- monoclinic Ag2Cu4AsPS8 [Pm]: DFT-LDA (remark: doubtful: it includes the strain energy of another functional's geometry) mixing energy relative to AgCu2PS4 and AgCu2AsS4 in the Pmn21 structure 2.110 meV atom⁻¹